{"compound": "tetragonal IrO2", "space_group": "P4_2/mnm, No. 136", "method": "r²SCAN", "first moment of the normalized phonon density of states [cm⁻¹]": 438, "θ_D (from mean phonon frequency) [K]": 839, "largest phonon DOS gap [cm⁻¹]": 134, "ZPVE [meV per atom]": 81.4, "constant-volume specific heat capacity at 298 K [J/(g K)]": 0.229}
{"compound": "orthorhombic Na2SeO4", "space_group": "Fddd, No. 70", "method": "r²SCAN", "Na phonon band center [cm⁻¹]": 180, "Se phonon band center [cm⁻¹]": 335, "O phonon band center [cm⁻¹]": 436}
{"compound": "rhombohedral AlCrF6", "space_group": "R-3, No. 148", "method": "r2SCAN+U", "Al phonon band center [cm⁻¹]": 454, "Cr phonon band center [cm⁻¹]": 348, "F phonon band center [cm⁻¹]": 349}
{"compound": "CsAuPSeS2", "space_group": "C2/m", "method": "r2SCAN+rVV10", "Cs phonon band center [cm⁻¹]": 61, "Au phonon band center [cm⁻¹]": 76, "P phonon band center [cm⁻¹]": 393, "Se phonon band center [cm⁻¹]": 121, "S phonon band center [cm⁻¹]": 267}
{"compound": "Sr3InRhO6", "space_group": "R-3c", "method": "r²SCAN", "Sr phonon band center [cm⁻¹]": 145, "In phonon band center [cm⁻¹]": 170, "Rh phonon band center [cm⁻¹]": 260, "O phonon band center [cm⁻¹]": 390}
{"compound": "monoclinic PdPtF6", "space_group": "P2_1/c, No. 14", "method": "r²SCAN", "Pd phonon band center [cm⁻¹]": 161, "Pt phonon band center [cm⁻¹]": 195, "F phonon band center [cm⁻¹]": 328}
{"compound": "trigonal ordered Ba0.5Ca0.5Fe2O4", "space_group": "P-31m, No. 162", "method": "r2SCAN+U", "Ba phonon band center [cm⁻¹]": 79, "Ca phonon band center [cm⁻¹]": 222, "Fe phonon band center [cm⁻¹]": 278, "O phonon band center [cm⁻¹]": 406}
{"compound": "orthorhombic Ca2ZnO3", "space_group": "Cmc2_1, No. 36", "method": "r²SCAN", "Ca phonon band center [cm⁻¹]": 242, "Zn phonon band center [cm⁻¹]": 176, "O phonon band center [cm⁻¹]": 380}
{"compound": "CuS2O7", "space_group": "P-1", "method": "r²SCAN", "Cu phonon band center [cm⁻¹]": 190, "S phonon band center [cm⁻¹]": 667, "O phonon band center [cm⁻¹]": 521}
{"compound": "monoclinic NiCo(TeO3)2", "space_group": "C2, No. 5", "method": "r2SCAN+U", "Ni phonon band center [cm⁻¹]": 215, "Co phonon band center [cm⁻¹]": 203, "Te phonon band center [cm⁻¹]": 174, "O phonon band center [cm⁻¹]": 425}
{"compound": "monoclinic Mn4RhS8", "space_group": "C2/m, No. 12", "method": "r²SCAN", "first moment of the normalized phonon density of states [cm⁻¹]": 229, "θ_D (from mean phonon frequency) [K]": 439, "largest phonon DOS gap [cm⁻¹]": 13, "ZPVE [meV per atom]": 42.5, "constant-volume specific heat capacity at 298 K [J/(g K)]": 0.501}
{"compound": "orthorhombic Hg2CdTeSe2", "space_group": "Cmc2_1, No. 36", "method": "r2SCAN+rVV10", "first moment of the normalized phonon density of states [cm⁻¹]": 101, "θ_D (from mean phonon frequency) [K]": 194, "largest phonon DOS gap [cm⁻¹]": 24, "ZPVE [meV per atom]": 18.8, "constant-volume specific heat capacity at 298 K [J/(g K)]": 0.182}
{"compound": "orthorhombic BaIn2Te2S2", "space_group": "Cccm, No. 66", "method": "r2SCAN+rVV10", "Ba phonon band center [cm⁻¹]": 76, "In phonon band center [cm⁻¹]": 119, "Te phonon band center [cm⁻¹]": 102, "S phonon band center [cm⁻¹]": 211}
{"compound": "monoclinic GaIrS3", "space_group": "P2_1/m, No. 11", "method": "r2SCAN+rVV10", "Ga phonon band center [cm⁻¹]": 171, "Ir phonon band center [cm⁻¹]": 155, "S phonon band center [cm⁻¹]": 297}
{"compound": "tetragonal Sr4BiNTe", "space_group": "I4mm, No. 107", "method": "r2SCAN+rVV10", "Sr phonon band center [cm⁻¹]": 110, "Bi phonon band center [cm⁻¹]": 69, "N phonon band center [cm⁻¹]": 345, "Te phonon band center [cm⁻¹]": 80}
{"compound": "monoclinic RbKAgF6", "space_group": "Cm, No. 8", "method": "r²SCAN", "Rb phonon band center [cm⁻¹]": 89, "K phonon band center [cm⁻¹]": 98, "Ag phonon band center [cm⁻¹]": 234, "F phonon band center [cm⁻¹]": 253}
{"compound": "tetragonal Ag6GeO4(SeO4)", "space_group": "I4_1/amd, No. 141", "method": "r²SCAN", "Ag phonon band center [cm⁻¹]": 97, "Ge phonon band center [cm⁻¹]": 277, "Se phonon band center [cm⁻¹]": 324, "O phonon band center [cm⁻¹]": 424}
{"compound": "hexagonal CrV4S8", "space_group": "P6_3/mmc, No. 194", "method": "r²SCAN", "first moment of the normalized phonon density of states [cm⁻¹]": 283, "θ_D (from mean phonon frequency) [K]": 543, "largest phonon DOS gap [cm⁻¹]": 0, "ZPVE [meV per atom]": 52.7, "constant-volume specific heat capacity at 298 K [J/(g K)]": 0.537}
{"compound": "monoclinic K3NpO4(O2)", "space_group": "P2_1/c, No. 14", "method": "r²SCAN", "K phonon band center [cm⁻¹]": 130, "Np phonon band center [cm⁻¹]": 160, "O phonon band center [cm⁻¹]": 368}
{"compound": "monoclinic MnVF5", "space_group": "C2/c, No. 15", "method": "r2SCAN+U", "Mn phonon band center [cm⁻¹]": 191, "V phonon band center [cm⁻¹]": 331, "F phonon band center [cm⁻¹]": 283}
{"compound": "monoclinic Ba3CaMo2O9", "space_group": "C2, No. 5", "method": "r2SCAN+U", "Ba phonon band center [cm⁻¹]": 94, "Ca phonon band center [cm⁻¹]": 274, "Mo phonon band center [cm⁻¹]": 256, "O phonon band center [cm⁻¹]": 375}
{"compound": "monoclinic NaSrCrF6", "space_group": "P2_1/c, No. 14", "method": "r2SCAN+U", "Na phonon band center [cm⁻¹]": 173, "Sr phonon band center [cm⁻¹]": 137, "Cr phonon band center [cm⁻¹]": 349, "F phonon band center [cm⁻¹]": 287}
{"compound": "triclinic MnGa2Te3S", "space_group": "P1, No. 1", "method": "r2SCAN+rVV10", "Mn phonon band center [cm⁻¹]": 156, "Ga phonon band center [cm⁻¹]": 165, "Te phonon band center [cm⁻¹]": 107, "S phonon band center [cm⁻¹]": 239}
{"compound": "CuGaCl4", "space_group": "P-42c", "method": "r²SCAN", "Cu phonon band center [cm⁻¹]": 90, "Ga phonon band center [cm⁻¹]": 191, "Cl phonon band center [cm⁻¹]": 181}